First-principles data

When a sheet of bismuth(III) telluride (Bi$_2$Te$_3$) is calculated with HSEsol, the computed smallest direct gap is 1.674 eV.
We ran GGA-PBEsol on ordered Zr$_{0.5}$Hf$_{0.5}$S$_2$ in Cmmm and found that its computed smallest direct gap is 0.249 eV.
We ran GGA-PBE on a sheet of Ga6 S1 Se5 and found that its computed smallest direct gap is 1.972 eV.
When zinc(II) selenide (ZnSe) (+2% biaxial strain parallel to (111), zero out-of-plane strain) is calculated with GW (G0W0@LDA), the computed smallest direct gap is 1.552 eV. Measurements on unstrained ZnSe (F-43m) find a band gap of 2.69 eV (direct).